Computed values

| crystal | symmetry | case | functional | result | observed |
|---|---|---|---|---|---|
| Ac2GaAlO6 | P4/mmm | - | r2SCAN | shear modulus 123 GPa; Young's modulus 305 GPa | - |
| orthorhombic O₅V₂ | Pmmn | - | a fit to the RPA's screening (on r2SCAN's bands) | inverse range of the screening 1.32 Å⁻¹ | - |
| Ni₂OsTe₆ | P3̄1m | (0001) slab | the study of adsorption in HSE06 (starting from r2SCAN's structures) | adsorption energy of H by HSE06 -0.36 eV; adsorption energy of S by HSE06 0.82 eV; adsorption energy of H less that of S by HSE06 -1.18 eV | - |
| Ba₆Bi₄O | P4/mnc | - | r2SCAN+rVV10 | volume 38.9 Å³/atom | - |
| NaSe₂Si | P1̄ | - | HSE06 | calculated least direct gap 2.69 eV; calculated band gap with spin-orbit coupling 2.64 eV | - |
| triclinic FeO₄V | P1̄ | - | r2SCAN+U | formation energy -2.07 eV/atom | formation enthalpy -277.72 kcal/mol (298 K) |
| Hf₂OZr | Cc | - | r2SCAN | formation energy -1.48 eV/atom | - |
| ordered LiMg₀.₅Zn₀.₅Sb | P4̄m2 | - | r2SCAN+rVV10 | formation energy -0.54 eV/atom | - |
| Ga₂Mn₂Se₅ | P3̄m1 | - | r2SCAN+rVV10 | shear modulus 22 GPa; Young's modulus 55 GPa | - |
| Bi₂Rh₃ | C2/m | - | r2SCAN+rVV10 | volume 20.2 Å³/atom | - |
| K₂O₇Pb₂Ti₂ | P3̄ | - | r2SCAN | calculated least direct gap 3.78 eV | - |
| BaCoN | Pnma | - | r2SCAN | volume 20.8 Å³/atom | - |
| AcFO₃₁Rb₃₂Ti₇ | P1 | (101̄) slab | r2SCAN | surface energy 0.37 J/m2 | - |
| Heusler GeLiNi₂ | - | (110) slab | r2SCAN | adsorption energy of whole H2O in r2SCAN -0.63 eV | - |
| NiO₃Sr | P6₃22 | - | r2SCAN+U | elongation of the equilibrium shape 1.75; flatness of the equilibrium shape 1; share of the equilibrium shape on its main form of face 61 %; mean surface energy of the equilibrium shape 1.08 J/m²; formation energy of a 5 nm particle -1.676 eV per atom; sphericity of the equilibrium shape 0.90 | - |
| ordered Zr₀.₅Ti₀.₅In | I4/mmm | - | r2SCAN | volume 20.6 Å³/atom | - |
| Ba4Be3SiO6N2 | C2/m | - | r2SCAN+rVV10 | density 5.56 g/cm³; energy above competing phases 60 meV/atom; cohesive energy 5.79 eV/atom | - |
| O₆PtV₂ | C2/c | - | r2SCAN | density 5.26 g/cm³; energy above competing phases 15 meV/atom; cohesive energy 5.59 eV/atom | - |
| RbZr4Cl5 | P2/c | - | r2SCAN+rVV10 | mean surface energy of the equilibrium shape 0.26 J/m²; share of the equilibrium shape on its main form of face 76 %; flatness of the equilibrium shape 6.05; elongation of the equilibrium shape 1.14; formation energy of a 5 nm particle -1.594 eV per atom | - |
| F₄NaTl | P4/mmm | - | r2SCAN+rVV10 | net magnetic moment 0.00 μB/atom | - |
| N₄RaSi₂Sr | P2₁/c | - | r2SCAN+rVV10 | formation energy -1.39 eV/atom | - |
| C₂NTaTi₂ | P3̄m1 | dilute Cu impurity | r2SCAN | heat of solution of Cu 2.66 eV; heat of solution of Cu at saturation 2.66 eV; change of volume by one atom of Cu 9.1 Å³; excess of the heat at saturation over that from the element 0.00 eV | - |
| GeLiSSe | P1̄ | - | HSE06 | calculated least direct gap 2.44 eV; calculated band gap with spin-orbit coupling 2.42 eV; density 3.44 g/cm³; energy above competing phases 28 meV/atom | - |
| AsSiTa | Pnma | (100) slab | r2SCAN | work function 4.86 eV | - |